Relaxed structures from a DFT study of an adlayer of atomic F on Al/Cu-terminated θ-CuAl2(101)

They can include metastable forms and reference structures, such as a clean host or a free molecule. Learned potentials proposed many of the starting structures, and made any amorphous part.

A slab (Al48Cu24F), relaxed in rev-vdW-DF2 with the first 30 atoms held:
73
Lattice="12.0884 0 0 -3.0221 11.6434 0 0 0 22.5" pbc="T T F"
Al 3.979 2.763 6
Al 10.023 2.763 6
Al 0.957 6.644 6
Al 7.001 6.644 6
Al -2.065 10.525 6
Al 3.979 10.525 6
Cu 0 1.254 6.348
Cu 6.044 1.254 6.348
Cu 3.022 5.135 6.348
Cu 9.066 5.135 6.348
Cu 0 9.016 6.348
Cu 6.044 9.016 6.348
Al 0.957 3.626 6.696
Al 7.001 3.626 6.696
Al 3.979 7.507 6.696
Al 10.023 7.507 6.696
Al 0.957 11.388 6.696
Al 7.001 11.388 6.696
Al 2.065 1.235 7.896
Al 8.11 1.235 7.896
Al -0.957 5.116 7.896
Al 5.088 5.116 7.896
Al 2.065 8.997 7.896
Al 8.11 8.997 7.896
Cu 3.022 3.607 8.244
Cu 9.066 3.607 8.244
Cu 0 7.488 8.244
Cu 6.044 7.488 8.244
Cu 3.022 11.369 8.244
Cu 9.066 11.369 8.244
Al 5.065 2.079 8.584
Al 11.112 2.078 8.593
Al 2.055 5.955 8.614
Al 8.066 5.956 8.596
Al -0.978 9.844 8.59
Al 5.078 9.857 8.591
Al 7.019 3.552 9.723
Al 10.024 7.442 9.748
Al 3.97 7.49 9.712
Al 0.961 11.333 9.746
Al 0.965 3.561 9.76
Al 7.019 11.33 9.761
Cu 3.005 2.045 10.144
Cu -0.013 5.926 10.149
Cu 3.003 9.821 10.131
Cu 9.048 9.8 10.143
Cu 9.054 2.035 10.152
Cu 5.998 5.942 10.21
Al 0.951 0.498 10.508
Al 7.026 0.481 10.496
Al 3.983 4.388 10.53
Al 10.049 4.357 10.505
Al 0.948 8.282 10.491
Al 6.99 8.26 10.518
Al 5.045 1.951 11.635
Al 8.1 5.877 11.596
Al 11.084 1.993 11.663
Al 2.032 5.913 11.677
Al 5.008 9.732 11.701
Al -1.011 9.765 11.66
Cu 3.025 0.429 12.027
Cu 9.095 0.394 12.033
Cu 6.121 4.215 11.966
Cu 0.031 4.314 12.034
Cu 2.98 8.232 12.004
Cu 9.094 8.187 12.027
Al 1.662 2.523 12.344
Al -1.341 6.414 12.343
Al 4.736 6.627 12.326
Al 1.663 10.319 12.344
Al 7.706 10.261 12.347
Al 7.727 2.454 12.371
F 5.368 6.029 13.782

A slab (Al48Cu24F), relaxed in rev-vdW-DF2 with the first 30 atoms held:
73
Lattice="12.0884 0 0 -3.0221 11.6434 0 0 0 22.5" pbc="T T F"
Al 3.979 2.763 6
Al 10.023 2.763 6
Al 0.957 6.644 6
Al 7.001 6.644 6
Al -2.065 10.525 6
Al 3.979 10.525 6
Cu 0 1.254 6.348
Cu 6.044 1.254 6.348
Cu 3.022 5.135 6.348
Cu 9.066 5.135 6.348
Cu 0 9.016 6.348
Cu 6.044 9.016 6.348
Al 0.957 3.626 6.696
Al 7.001 3.626 6.696
Al 3.979 7.507 6.696
Al 10.023 7.507 6.696
Al 0.957 11.388 6.696
Al 7.001 11.388 6.696
Al 2.065 1.235 7.896
Al 8.11 1.235 7.896
Al -0.957 5.116 7.896
Al 5.088 5.116 7.896
Al 2.065 8.997 7.896
Al 8.11 8.997 7.896
Cu 3.022 3.607 8.244
Cu 9.066 3.607 8.244
Cu 0 7.488 8.244
Cu 6.044 7.488 8.244
Cu 3.022 11.369 8.244
Cu 9.066 11.369 8.244
Al 5.075 2.094 8.588
Al 11.103 2.088 8.577
Al 2.05 5.971 8.579
Al 8.082 5.95 8.584
Al 5.062 9.844 8.586
Al -0.976 9.851 8.601
Al 0.959 3.566 9.746
Al 10.047 7.436 9.747
Al 6.976 11.348 9.736
Al 7.008 3.582 9.755
Al 3.974 7.443 9.778
Al 0.977 11.333 9.761
Cu 3.012 2.048 10.147
Cu -0.025 5.909 10.141
Cu 3.026 9.792 10.148
Cu 9.017 9.803 10.149
Cu 9.053 2.056 10.155
Cu 6.018 5.937 10.175
Al 7.021 0.538 10.448
Al 0.978 0.535 10.451
Al 3.972 4.377 10.488
Al 10.024 4.378 10.496
Al 0.949 8.247 10.509
Al 7.13 8.185 10.51
Al 5.055 1.991 11.644
Al 11.079 2.006 11.661
Al 1.965 5.83 11.654
Al 8.085 5.863 11.661
Al -0.99 9.816 11.656
Cu 3.056 0.45 12.032
Cu 9.076 0.431 12.048
Cu 0.003 4.269 12.025
Cu 6.056 4.307 12.039
Cu 9.201 8.21 12.023
F 6.119 8.772 11.972
Al 4.741 9.991 12.011
Cu 2.967 8.166 12.058
Al 7.709 2.53 12.346
Al 8.19 10.838 12.313
Al 1.697 2.547 12.356
Al 4.54 6.282 12.381
Al -1.349 6.352 12.358
Al 1.654 10.292 12.361

A slab (Al48Cu24F6), relaxed in rev-vdW-DF2 with the first 30 atoms held:
78
Lattice="12.0884 0 0 -3.0221 11.6434 0 0 0 22.5" pbc="T T F"
Al 3.979 2.763 6
Al 10.023 2.763 6
Al 0.957 6.644 6
Al 7.001 6.644 6
Al -2.065 10.525 6
Al 3.979 10.525 6
Cu 0 1.254 6.348
Cu 6.044 1.254 6.348
Cu 3.022 5.135 6.348
Cu 9.066 5.135 6.348
Cu 0 9.016 6.348
Cu 6.044 9.016 6.348
Al 0.957 3.626 6.696
Al 7.001 3.626 6.696
Al 3.979 7.507 6.696
Al 10.023 7.507 6.696
Al 0.957 11.388 6.696
Al 7.001 11.388 6.696
Al 2.065 1.235 7.896
Al 8.11 1.235 7.896
Al -0.957 5.116 7.896
Al 5.088 5.116 7.896
Al 2.065 8.997 7.896
Al 8.11 8.997 7.896
Cu 3.022 3.607 8.244
Cu 9.066 3.607 8.244
Cu 0 7.488 8.244
Cu 6.044 7.488 8.244
Cu 3.022 11.369 8.244
Cu 9.066 11.369 8.244
Al 11.075 2.076 8.619
Al 2.061 5.975 8.602
Al 8.055 5.965 8.574
Al -1.024 9.812 8.606
Al 5.058 9.85 8.614
Al 5.072 2.095 8.65
Al 0.918 11.342 9.635
Al 0.933 3.594 9.701
Al 7.029 3.625 9.735
Al 10.018 7.442 9.688
Al 3.995 7.49 9.7
Al 6.986 11.375 9.716
Cu -0.016 5.932 10.094
Cu 2.955 2.058 10.189
Cu 8.988 2.104 10.242
Cu 6.014 5.924 10.232
Cu 2.953 9.817 10.172
Cu 8.987 9.793 10.205
Al 10.023 4.449 10.441
Al 3.767 4.493 10.449
Al 0.903 0.494 10.521
Al 6.997 0.489 10.485
Al 7.009 8.205 10.54
Al 0.949 8.271 10.489
Al -0.993 9.709 11.626
Al 5.057 9.728 11.607
Al 4.992 1.828 11.702
Al 11.089 2.033 11.658
Cu 5.723 4.12 11.828
Al 8.096 5.795 11.775
Al 1.906 5.91 11.832
Cu 2.959 0.337 11.926
Cu 9.071 0.392 11.988
Cu -0.048 4.339 11.978
Cu 3.01 8.145 11.963
Cu 9.116 8.057 11.978
Al 1.712 2.745 12.322
Al -1.179 6.508 12.314
Al 4.744 6.561 12.337
Al 7.746 10.392 12.331
Al 1.846 10.61 12.302
Al 7.726 2.803 12.384
F 8.149 4.455 13.126
F 8.109 1.739 13.659
F 2.387 9.828 13.709
F 2.342 2.252 13.807
F 5.52 6.088 13.762
F 8.389 9.805 13.782

A slab (Al48Cu24F6), relaxed in rev-vdW-DF2 with the first 30 atoms held:
78
Lattice="12.0884 0 0 -3.0221 11.6434 0 0 0 22.5" pbc="T T F"
Al 3.979 2.763 6
Al 10.023 2.763 6
Al 0.957 6.644 6
Al 7.001 6.644 6
Al -2.065 10.525 6
Al 3.979 10.525 6
Cu 0 1.254 6.348
Cu 6.044 1.254 6.348
Cu 3.022 5.135 6.348
Cu 9.066 5.135 6.348
Cu 0 9.016 6.348
Cu 6.044 9.016 6.348
Al 0.957 3.626 6.696
Al 7.001 3.626 6.696
Al 3.979 7.507 6.696
Al 10.023 7.507 6.696
Al 0.957 11.388 6.696
Al 7.001 11.388 6.696
Al 2.065 1.235 7.896
Al 8.11 1.235 7.896
Al -0.957 5.116 7.896
Al 5.088 5.116 7.896
Al 2.065 8.997 7.896
Al 8.11 8.997 7.896
Cu 3.022 3.607 8.244
Cu 9.066 3.607 8.244
Cu 0 7.488 8.244
Cu 6.044 7.488 8.244
Cu 3.022 11.369 8.244
Cu 9.066 11.369 8.244
Al 5.043 2.073 8.609
Al 11.088 2.073 8.61
Al 2.021 5.954 8.61
Al 8.066 5.954 8.61
Al -1 9.836 8.61
Al 5.044 9.835 8.61
Al 0.938 3.594 9.665
Al 6.982 3.593 9.664
Al 3.96 7.475 9.665
Al 10.005 7.475 9.664
Al 0.938 11.356 9.666
Al 6.982 11.356 9.665
Cu 2.959 2.06 10.182
Cu 9.003 2.06 10.182
Cu -0.063 5.941 10.182
Cu 5.982 5.941 10.182
Cu 2.959 9.822 10.182
Cu 9.003 9.822 10.182
Al 0.946 0.496 10.5
Al 6.99 0.497 10.5
Al 3.967 4.378 10.501
Al 10.011 4.378 10.5
Al 0.945 8.259 10.5
Al 6.989 8.259 10.5
Al 5.049 1.962 11.649
Al 11.093 1.962 11.648
Al 2.027 5.844 11.649
Al 5.048 9.725 11.649
Al 8.069 5.842 11.651
Al -0.997 9.724 11.651
Cu 3.024 0.365 11.94
Cu 9.068 0.366 11.94
Cu 0.002 4.247 11.941
Cu 6.045 4.246 11.938
Cu 3.024 8.127 11.938
Cu 9.067 8.127 11.939
Al 1.764 2.713 12.32
Al 7.81 2.716 12.32
Al -1.26 6.593 12.32
Al 4.79 6.597 12.322
Al 1.762 10.472 12.321
Al 7.809 10.476 12.322
F 2.373 2.066 13.761
F 8.418 2.069 13.761
F -0.653 5.943 13.76
F 5.396 5.966 13.769
F 2.37 9.83 13.764
F 8.417 9.84 13.767

A slab (Al48Cu24F6), relaxed in rev-vdW-DF2 with the first 30 atoms held:
78
Lattice="12.0884 0 0 -3.0221 11.6434 0 0 0 22.5" pbc="T T F"
Al 3.979 2.763 6
Al 10.023 2.763 6
Al 0.957 6.644 6
Al 7.001 6.644 6
Al -2.065 10.525 6
Al 3.979 10.525 6
Cu 0 1.254 6.348
Cu 6.044 1.254 6.348
Cu 3.022 5.135 6.348
Cu 9.066 5.135 6.348
Cu 0 9.016 6.348
Cu 6.044 9.016 6.348
Al 0.957 3.626 6.696
Al 7.001 3.626 6.696
Al 3.979 7.507 6.696
Al 10.023 7.507 6.696
Al 0.957 11.388 6.696
Al 7.001 11.388 6.696
Al 2.065 1.235 7.896
Al 8.11 1.235 7.896
Al -0.957 5.116 7.896
Al 5.088 5.116 7.896
Al 2.065 8.997 7.896
Al 8.11 8.997 7.896
Cu 3.022 3.607 8.244
Cu 9.066 3.607 8.244
Cu 0 7.488 8.244
Cu 6.044 7.488 8.244
Cu 3.022 11.369 8.244
Cu 9.066 11.369 8.244
Al 5.083 2.091 8.619
Al 11.068 2.073 8.585
Al 8.063 5.964 8.624
Al -0.985 9.847 8.609
Al 5.027 9.829 8.586
Al 2.047 5.962 8.652
Al 6.959 11.362 9.627
Al 0.955 3.543 9.689
Al 6.99 3.624 9.72
Al 10.019 7.478 9.682
Al 0.952 11.361 9.712
Al 3.998 7.497 9.759
Cu 2.991 2.036 10.112
Cu 8.982 2.045 10.195
Cu -0.068 5.913 10.199
Cu 5.972 5.99 10.241
Cu 2.998 9.815 10.233
Cu 9.022 9.854 10.173
Al 7.003 8.341 10.437
Al 0.949 0.529 10.483
Al 6.958 0.493 10.525
Al 9.998 4.345 10.532
Al 3.986 4.368 10.467
Al 0.815 8.318 10.452
Al 8.068 5.868 11.641
Al 11.058 1.918 11.654
Al 4.985 1.974 11.733
Al 2.01 5.747 11.659
Al -1.003 9.831 11.687
Al 5.092 9.702 11.793
Cu 9.046 0.324 11.94
Cu 0.014 4.172 11.944
Cu 2.743 8.049 11.889
Cu 9.076 8.16 11.922
Cu 2.99 0.463 12.004
Cu 6.016 4.273 11.988
Al 7.708 2.633 12.327
Al -1.315 6.513 12.327
Al 1.77 10.569 12.323
Al 7.96 10.653 12.309
Al 1.734 2.549 12.366
Al 4.752 6.717 12.395
F 5.204 8.358 13.143
F 5.111 5.636 13.664
F 2.477 9.917 13.72
F 8.554 9.975 13.744
F 8.369 2.103 13.789
F -0.689 6.078 13.83

A slab (Al48Cu24F6), relaxed in rev-vdW-DF2 with the first 30 atoms held:
78
Lattice="12.0884 0 0 -3.0221 11.6434 0 0 0 22.5" pbc="T T F"
Al 3.979 2.763 6
Al 10.023 2.763 6
Al 0.957 6.644 6
Al 7.001 6.644 6
Al -2.065 10.525 6
Al 3.979 10.525 6
Cu 0 1.254 6.348
Cu 6.044 1.254 6.348
Cu 3.022 5.135 6.348
Cu 9.066 5.135 6.348
Cu 0 9.016 6.348
Cu 6.044 9.016 6.348
Al 0.957 3.626 6.696
Al 7.001 3.626 6.696
Al 3.979 7.507 6.696
Al 10.023 7.507 6.696
Al 0.957 11.388 6.696
Al 7.001 11.388 6.696
Al 2.065 1.235 7.896
Al 8.11 1.235 7.896
Al -0.957 5.116 7.896
Al 5.088 5.116 7.896
Al 2.065 8.997 7.896
Al 8.11 8.997 7.896
Cu 3.022 3.607 8.244
Cu 9.066 3.607 8.244
Cu 0 7.488 8.244
Cu 6.044 7.488 8.244
Cu 3.022 11.369 8.244
Cu 9.066 11.369 8.244
Al 5.105 2.099 8.647
Al 11.064 2.082 8.588
Al 2.033 5.955 8.614
Al 8.065 5.955 8.595
Al -1.005 9.832 8.608
Al 5.054 9.853 8.604
Al 0.961 3.545 9.7
Al 3.977 7.485 9.683
Al 10 7.465 9.658
Al 0.922 11.345 9.689
Al 6.971 11.383 9.695
Al 7.037 3.627 9.764
Cu 2.991 2.032 10.124
Cu 8.995 2.106 10.239
Cu 6.03 5.936 10.232
Cu -0.028 5.955 10.187
Cu 2.968 9.833 10.173
Cu 8.999 9.816 10.192
Al 3.854 4.437 10.438
Al 0.938 0.489 10.494
Al 6.969 0.53 10.497
Al 10.05 4.439 10.455
Al 7.019 8.229 10.525
Al 0.96 8.305 10.497
Al 11.086 1.963 11.636
Al 5.074 9.751 11.609
Al 2.031 5.928 11.691
Al -0.977 9.77 11.651
Al 4.961 1.892 11.772
Al 8.169 5.834 11.781
Cu 0.063 4.242 11.934
Cu 5.779 4.161 11.882
Cu 2.951 0.418 11.998
Cu 9.053 0.399 11.986
Cu 9.107 8.108 11.956
Cu 3.043 8.183 11.97
Al 4.818 6.645 12.327
Al -0.994 6.833 12.335
Al 7.785 10.468 12.319
Al 1.873 10.694 12.304
Al 1.681 2.498 12.36
Al 7.796 2.862 12.402
F 8.255 4.501 13.147
F 8.137 1.776 13.669
F 5.511 5.986 13.729
F 2.422 9.903 13.702
F -0.359 6.377 13.828
F 8.416 9.822 13.752

A slab (Al48Cu24F9), relaxed in rev-vdW-DF2 with the first 30 atoms held:
81
Lattice="12.0884 0 0 -3.0221 11.6434 0 0 0 22.5" pbc="T T F"
Al 3.979 2.763 6
Al 10.023 2.763 6
Al 0.957 6.644 6
Al 7.001 6.644 6
Al -2.065 10.525 6
Al 3.979 10.525 6
Cu 0 1.254 6.348
Cu 6.044 1.254 6.348
Cu 3.022 5.135 6.348
Cu 9.066 5.135 6.348
Cu 0 9.016 6.348
Cu 6.044 9.016 6.348
Al 0.957 3.626 6.696
Al 7.001 3.626 6.696
Al 3.979 7.507 6.696
Al 10.023 7.507 6.696
Al 0.957 11.388 6.696
Al 7.001 11.388 6.696
Al 2.065 1.235 7.896
Al 8.11 1.235 7.896
Al -0.957 5.116 7.896
Al 5.088 5.116 7.896
Al 2.065 8.997 7.896
Al 8.11 8.997 7.896
Cu 3.022 3.607 8.244
Cu 9.066 3.607 8.244
Cu 0 7.488 8.244
Cu 6.044 7.488 8.244
Cu 3.022 11.369 8.244
Cu 9.066 11.369 8.244
Al -1.046 9.85 8.528
Al 5.025 9.878 8.515
Al 11.077 2.096 8.626
Al 8.062 5.985 8.631
Al 5.093 2.129 8.651
Al 2.034 5.984 8.659
Al 0.936 11.369 9.607
Al 0.921 3.642 9.71
Al 4.002 7.487 9.735
Al 10.02 7.518 9.669
Al 6.998 11.393 9.692
Al 7.018 3.676 9.82
Cu 2.916 2.018 10.196
Cu 3.052 9.811 10.225
Cu 9.034 9.805 10.249
Cu 8.951 2.07 10.267
Cu -0.058 6.085 10.291
Al 0.681 8.608 10.338
Al 3.871 4.405 10.425
Al 10.038 4.421 10.426
Cu 6.043 6.068 10.373
Al 6.6 8.632 10.365
Al 0.907 0.514 10.502
Al 6.998 0.493 10.478
Al 4.983 1.886 11.63
Al 11.076 1.992 11.635
Cu 8.497 7.887 11.687
Al 1.961 5.696 11.778
Cu 2.541 8.032 11.773
Cu 3.025 0.236 11.929
Cu 5.742 4.194 11.948
Al 8.074 5.536 11.897
Cu 9.116 0.348 12.01
Cu -0.086 4.283 11.995
Al 1.698 2.683 12.339
Al -1.448 6.794 12.318
Al 4.782 9.887 12.277
Al -1.492 10.028 12.335
Al 1.99 10.645 12.343
Al 4.583 6.731 12.408
Al 7.734 10.326 12.362
Al 7.664 2.664 12.458
F -0.997 8.449 13.11
F 8.225 4.253 13.257
F 5.041 8.33 13.262
F 9.205 10.383 13.518
F 3.434 10.461 13.481
F 5.049 5.639 13.644
F -1.022 5.779 13.623
F 7.955 1.595 13.747
F 2.311 2.22 13.838

A slab (Al48Cu24F9), relaxed in rev-vdW-DF2 with the first 30 atoms held:
81
Lattice="12.0884 0 0 -3.0221 11.6434 0 0 0 22.5" pbc="T T F"
Al 3.979 2.763 6
Al 10.023 2.763 6
Al 0.957 6.644 6
Al 7.001 6.644 6
Al -2.065 10.525 6
Al 3.979 10.525 6
Cu 0 1.254 6.348
Cu 6.044 1.254 6.348
Cu 3.022 5.135 6.348
Cu 9.066 5.135 6.348
Cu 0 9.016 6.348
Cu 6.044 9.016 6.348
Al 0.957 3.626 6.696
Al 7.001 3.626 6.696
Al 3.979 7.507 6.696
Al 10.023 7.507 6.696
Al 0.957 11.388 6.696
Al 7.001 11.388 6.696
Al 2.065 1.235 7.896
Al 8.11 1.235 7.896
Al -0.957 5.116 7.896
Al 5.088 5.116 7.896
Al 2.065 8.997 7.896
Al 8.11 8.997 7.896
Cu 3.022 3.607 8.244
Cu 9.066 3.607 8.244
Cu 0 7.488 8.244
Cu 6.044 7.488 8.244
Cu 3.022 11.369 8.244
Cu 9.066 11.369 8.244
Al 5.033 9.871 8.535
Al 2.039 5.995 8.639
Al 8.063 5.987 8.621
Al -1.016 9.862 8.559
Al 5.065 2.114 8.659
Al 11.107 2.112 8.662
Al 10.042 7.508 9.689
Al 0.941 11.368 9.688
Al 6.978 11.395 9.679
Al 0.945 3.666 9.804
Al 7.001 3.66 9.804
Al 4.011 7.507 9.779
Cu 2.994 9.794 10.148
Cu 9.049 9.796 10.227
Cu 2.9 2.087 10.261
Cu 8.94 2.066 10.268
Cu -0.024 6.049 10.324
Al 6.706 8.581 10.343
Al 3.866 4.514 10.373
Al 9.908 4.491 10.373
Cu 6.054 6.054 10.357
Al 0.758 8.501 10.376
Al 0.909 0.507 10.48
Al 6.981 0.476 10.506
Al 5.003 1.881 11.635
Al 11.04 1.908 11.651
Cu 8.58 7.934 11.747
Cu -0.341 4.222 11.943
Cu 5.705 4.201 11.936
Al 8.046 5.604 11.937
Al 2.023 5.793 11.861
Cu 2.657 8.138 11.921
Cu 3.008 0.312 11.976
Cu 9.046 0.315 12.042
Al 4.909 9.755 11.981
Al -1.397 9.973 12.256
Al 1.797 10.444 12.341
Al 7.866 10.489 12.328
Al 7.647 2.693 12.444
Al 1.669 2.8 12.424
Al -1.405 6.788 12.351
Al 4.706 6.798 12.445
F -0.952 8.427 13.149
F 2.104 4.449 13.187
F 8.18 4.288 13.262
F 5.174 8.393 13.277
F 9.33 10.415 13.47
F -0.935 5.738 13.622
F 7.984 1.623 13.727
F 2.003 1.771 13.73
F 5.098 5.674 13.675

A slab (Al48Cu24F9), relaxed in rev-vdW-DF2 with the first 30 atoms held:
81
Lattice="12.0884 0 0 -3.0221 11.6434 0 0 0 22.5" pbc="T T F"
Al 3.979 2.763 6
Al 10.023 2.763 6
Al 0.957 6.644 6
Al 7.001 6.644 6
Al -2.065 10.525 6
Al 3.979 10.525 6
Cu 0 1.254 6.348
Cu 6.044 1.254 6.348
Cu 3.022 5.135 6.348
Cu 9.066 5.135 6.348
Cu 0 9.016 6.348
Cu 6.044 9.016 6.348
Al 0.957 3.626 6.696
Al 7.001 3.626 6.696
Al 3.979 7.507 6.696
Al 10.023 7.507 6.696
Al 0.957 11.388 6.696
Al 7.001 11.388 6.696
Al 2.065 1.235 7.896
Al 8.11 1.235 7.896
Al -0.957 5.116 7.896
Al 5.088 5.116 7.896
Al 2.065 8.997 7.896
Al 8.11 8.997 7.896
Cu 3.022 3.607 8.244
Cu 9.066 3.607 8.244
Cu 0 7.488 8.244
Cu 6.044 7.488 8.244
Cu 3.022 11.369 8.244
Cu 9.066 11.369 8.244
Al -0.989 9.884 8.549
Al 5.048 2.09 8.591
Al 11.098 2.071 8.608
Al 8.032 5.949 8.628
Al 2.023 6 8.6
Al 5.074 9.848 8.587
Al 10.038 7.506 9.607
Al 0.962 3.623 9.704
Al 0.951 11.333 9.679
Al 7.01 11.385 9.657
Al 4.008 7.435 9.795
Al 6.977 3.575 9.85
Cu 3.02 9.779 10.096
Cu 2.879 2.02 10.201
Cu 9.059 9.838 10.196
Cu 8.999 2.13 10.339
Al 10.298 4.223 10.338
Cu 6.035 5.946 10.337
Cu -0.087 6.035 10.257
Al 3.811 4.442 10.413
Al 0.982 8.353 10.444
Al 6.815 8.427 10.414
Al 7.02 0.477 10.474
Al 0.87 0.484 10.609
Al 5.009 1.804 11.521
Al 2.016 5.965 11.655
Cu 8.87 8.001 11.675
Al -0.964 9.673 11.758
Cu 9.071 0.26 11.873
Cu 5.676 4.123 11.915
Al 4.938 9.743 11.858
Cu 3.026 0.274 11.977
Al 11.015 2.004 12.015
Cu 0.071 4.344 12.005
Cu 3.026 8.214 12.048
Al 7.562 6.206 12.34
Al 7.844 10.424 12.347
Al 1.901 10.453 12.303
Al 1.656 2.617 12.358
Al -1.299 6.766 12.423
Al 8.348 2.892 12.637
Al 4.746 6.633 12.664
F 8.238 4.682 13.1
F -0.802 8.379 13.156
F 9.925 2.604 13.481
F 4.49 5.154 13.542
F 6.38 6.842 13.576
F 2.393 1.969 13.742
F 7.163 2.259 13.651
F -1.034 5.655 13.682
F 8.605 10.067 13.807

A slab (Al48Cu24F12), relaxed in rev-vdW-DF2 with the first 30 atoms held:
84
Lattice="12.0884 0 0 -3.0221 11.6434 0 0 0 22.5" pbc="T T F"
Al 3.979 2.763 6
Al 10.023 2.763 6
Al 0.957 6.644 6
Al 7.001 6.644 6
Al -2.065 10.525 6
Al 3.979 10.525 6
Cu 0 1.254 6.348
Cu 6.044 1.254 6.348
Cu 3.022 5.135 6.348
Cu 9.066 5.135 6.348
Cu 0 9.016 6.348
Cu 6.044 9.016 6.348
Al 0.957 3.626 6.696
Al 7.001 3.626 6.696
Al 3.979 7.507 6.696
Al 10.023 7.507 6.696
Al 0.957 11.388 6.696
Al 7.001 11.388 6.696
Al 2.065 1.235 7.896
Al 8.11 1.235 7.896
Al -0.957 5.116 7.896
Al 5.088 5.116 7.896
Al 2.065 8.997 7.896
Al 8.11 8.997 7.896
Cu 3.022 3.607 8.244
Cu 9.066 3.607 8.244
Cu 0 7.488 8.244
Cu 6.044 7.488 8.244
Cu 3.022 11.369 8.244
Cu 9.066 11.369 8.244
Al 8.045 5.973 8.504
Al 5.029 9.847 8.47
Al -1.033 9.892 8.51
Al 5.037 2.081 8.614
Al 11.149 2.142 8.624
Al 2.081 6.026 8.672
Al 6.994 11.465 9.603
Al 7.019 3.619 9.748
Al 4.104 7.523 9.745
Al 0.981 11.349 9.719
Al 1.041 3.646 9.775
Al 9.972 7.53 9.761
Cu 8.941 9.829 10.22
Cu 2.953 1.983 10.297
Cu 8.945 1.997 10.279
Cu 5.959 5.923 10.28
Cu 2.966 9.726 10.255
Al 7.045 0.373 10.389
Al 10.064 4.299 10.382
Cu 0.154 6.102 10.402
Al 0.487 8.647 10.363
Al 0.926 0.474 10.481
Al 4.14 4.247 10.481
Al 7.127 8.115 10.508
Cu 5.502 9.993 10.869
Cu 8.326 5.989 10.995
Cu 2.346 7.617 11.51
Al 11.06 1.933 11.616
Al 5.013 1.812 11.682
Cu -0.158 4.205 11.91
Cu 2.978 0.133 12.033
Al 2.113 5.287 12.033
Cu 6.249 4.094 12.076
Al -1.538 9.676 12.148
Al -1.54 6.36 12.258
Al 4.553 6.858 12.382
Al 1.638 10.133 12.387
Al 7.566 10.487 12.396
Al 7.584 1.938 12.485
Al 1.622 2.556 12.488
Al 8.583 4.453 12.834
F 10.644 0.604 12.877
F -1.447 7.99 13.071
Al 4.765 10.185 13.103
F 9.067 10.007 13.305
F 2.44 4.005 13.358
F 7.753 0.421 13.522
F 5.163 5.711 13.499
F 4.769 8.346 13.466
F 1.795 1.414 13.743
F 8.817 2.861 13.675
F 3.027 10.193 13.662
F 9.711 5.545 13.778
F 6.45 10.187 13.858

A slab (Al48Cu24F12), relaxed in rev-vdW-DF2 with the first 30 atoms held:
84
Lattice="12.0884 0 0 -3.0221 11.6434 0 0 0 22.5" pbc="T T F"
Al 3.979 2.763 6
Al 10.023 2.763 6
Al 0.957 6.644 6
Al 7.001 6.644 6
Al -2.065 10.525 6
Al 3.979 10.525 6
Cu 0 1.254 6.348
Cu 6.044 1.254 6.348
Cu 3.022 5.135 6.348
Cu 9.066 5.135 6.348
Cu 0 9.016 6.348
Cu 6.044 9.016 6.348
Al 0.957 3.626 6.696
Al 7.001 3.626 6.696
Al 3.979 7.507 6.696
Al 10.023 7.507 6.696
Al 0.957 11.388 6.696
Al 7.001 11.388 6.696
Al 2.065 1.235 7.896
Al 8.11 1.235 7.896
Al -0.957 5.116 7.896
Al 5.088 5.116 7.896
Al 2.065 8.997 7.896
Al 8.11 8.997 7.896
Cu 3.022 3.607 8.244
Cu 9.066 3.607 8.244
Cu 0 7.488 8.244
Cu 6.044 7.488 8.244
Cu 3.022 11.369 8.244
Cu 9.066 11.369 8.244
Al 5.06 2.096 8.541
Al 11.13 2.139 8.504
Al 5.034 9.874 8.492
Al 8.047 5.933 8.59
Al 2.11 6.047 8.634
Al -1.021 9.834 8.6
Al 9.97 7.486 9.63
Al 0.97 3.669 9.688
Al 0.984 11.34 9.695
Al 6.995 11.42 9.714
Al 7.066 3.58 9.85
Al 4.116 7.523 9.854
Cu 9.067 2.024 10.073
Cu 6.023 5.823 10.247
Cu -0.012 5.909 10.173
Cu 2.935 9.77 10.241
Cu 2.969 2.005 10.284
Cu 8.908 9.837 10.261
Al 4.113 4.208 10.384
Al 1.024 0.382 10.501
Al 7.187 0.403 10.504
Al 10.097 4.374 10.518
Al 7.062 8.069 10.467
Al 0.878 8.288 10.478
Cu 5.427 2.113 11.037
Cu 11.431 2.248 11.018
Cu 5.349 9.881 10.955
Al 8.158 5.805 11.7
Al -1.109 9.646 11.671
Cu 3.158 0.116 11.982
Cu 2.801 7.864 11.955
Cu 9.003 8.113 12.039
Al 1.524 5.79 12.14
Al -1.185 6.745 12.202
Al 1.399 2.396 12.345
Al 4.512 6.046 12.315
Al 7.268 10.292 12.32
Al 9.512 1.772 12.379
Al 6.403 3.383 12.91
F 1.623 4.13 12.923
Al 5.163 0.874 13.047
Al 4.715 8.791 12.972
Al 1.549 9.781 13.01
F 9.886 0.236 13.244
F 7.517 4.795 13.173
F 8.151 2.384 13.337
F 5.051 4.603 13.374
F 0.091 6.16 13.351
F 5.466 7.163 13.481
F 7.978 9.484 13.649
F 1.722 1.649 13.822
F 2.782 11.087 13.887
F 5.743 2.209 14.194
F 0.821 9.138 14.383
